DFT results

In experiments on MgMoO4 (monoclinic, C2/m), the formation enthalpy is -1400.4 kJ/mol (298 K). Within r²SCAN, MgMoO<sub>4</sub> (P-1) (spin-restricted) is found to have a ΔE<sub>f</sub> of -2.50 eV atom⁻¹. Within r²SCAN+rVV10, TlIn<sub>5</sub>Se<sub>7</sub> (P2<sub>1</sub>/m) is found to have a ΔE<sub>f</sub> of -0.68 eV atom⁻¹. TiTaN (P3m1) was studied in r²SCAN, where its ΔE<sub>f</sub> equals -1.27 eV atom⁻¹. Within r²SCAN, VFe<sub>4</sub> (Fmmm) is found to have a ΔE<sub>f</sub> of -0.02 eV atom⁻¹. Within r²SCAN+rVV10, LiSn<sub>15</sub>Te<sub>16</sub> (Im-3m) (spin-restricted) is found to have a ΔE<sub>f</sub> of -0.32 eV atom⁻¹. Within r²SCAN, V4W3Al (Im-3m) is found to have a ΔE<sub>f</sub> of -0.16 eV atom⁻¹. Within r²SCAN+rVV10, AgCd<sub>2</sub>AlS<sub>4</sub> (I-42m) is found to have a ΔE<sub>f</sub> of -0.85 eV atom⁻¹. Within r²SCAN+U, Li<sub>2</sub>V<sub>12</sub>O<sub>29</sub> (C2/m) is found to have a ΔE<sub>f</sub> of -2.34 eV atom⁻¹. Within r²SCAN, YSc<sub>4</sub>Zr (Amm2) is found to have a ΔE<sub>f</sub> of 0.04 eV atom⁻¹. Ba<sub>3</sub>PtGa<sub>2</sub> (Pnma) was studied in r²SCAN, where its ΔE<sub>f</sub> equals -0.57 eV atom⁻¹. Within r²SCAN, Mg<sub>2</sub>RhGe (P6<sub>3</sub>/mmc) is found to have a ΔE<sub>f</sub> of -0.52 eV atom⁻¹. Within r²SCAN, FeRh6Al3 (P21/m) is found to have a ΔE<sub>f</sub> of -0.68 eV atom⁻¹. Measurements on Na2O2 (P-62m) find a formation enthalpy of -510.9 kJ/mol (298 K). Within HSE06, Na2O2 (Immm) is found to have a ΔE<sub>f</sub> of -1.05 eV atom⁻¹. Within r²SCAN+rVV10, Ba<sub>11</sub>Sb<sub>10</sub> (Immm) is found to have a ΔE<sub>f</sub> of -1.26 eV atom⁻¹. Within r²SCAN+rVV10, Hf<sub>2</sub>Sb<sub>3</sub>Te (P4mm) is found to have a ΔE<sub>f</sub> of -0.51 eV atom⁻¹. Pd5Te8Se2 (Cm) was studied in r²SCAN+rVV10, where its ΔE<sub>f</sub> equals -0.34 eV atom⁻¹.